Computed values

r²SCAN gives β-Ga2O3:Ce (C2/m, [Ce] = 6.3×10²⁰ cm⁻³, on 1.67% of Ga sites) (ordered neutral dopant array, site with 6 oxygen neighbours, undoped r2SCAN cell) (remark: the same calculation in HSE06 missed its lab check; dopant states pin the Fermi level, so the carrier count is an estimate) a change from spin-orbit coupling in the optical effective mass (undoped host with as many electrons in rigid bands) of 0.0 %.
r²SCAN gives Zn2SnO4 (P4122) with 6.25% W substitution for Zn (1.5×10²¹ cm⁻³) (ordered neutral dopant array, site with 6 oxygen neighbours, undoped r2SCAN cell, site symmetry 2) (remark: the same calculation in HSE06 missed its lab check) a change from spin-orbit coupling in the optical effective mass (undoped host with as many electrons in rigid bands) of 0.0 %.
r²SCAN gives Ti-doped In2O3 (Ia-3, 4.8×10²⁰ cm⁻³, 1.56% of In sites substituted) (ordered neutral dopant array, site with 6 oxygen neighbours, undoped r2SCAN cell, site symmetry 2) (remark: the same calculation in HSE06 missed its lab check; another form is close in energy, and other methods may prefer it) a change from spin-orbit coupling in the optical effective mass (undoped host with as many electrons in rigid bands) of 0.0 %.
r²SCAN gives tin-doped c-BN (F-43m) (Sn on 6.25% of B sites, 5.3×10²¹ Sn atoms per cm³) (periodic neutral impurities, r2SCAN lattice of the undoped host) (remark: the same calculation in HSE06 missed its lab check) a change from spin-orbit coupling in the optical effective mass (undoped host with as many electrons in rigid bands) of 0.0 %.
r²SCAN predicts that lanthanum-doped c-SrTiO3 (Pm-3m) (La on 6.25% of Sr sites, 1.0×10²¹ La atoms per cm³) (periodic neutral impurities, r2SCAN lattice of the undoped host) (remark: the same calculation in HSE06 missed its lab check; forms that distort the whole host were lower) has a change from spin-orbit coupling in the optical effective mass (undoped host with as many electrons in rigid bands) of 1 %.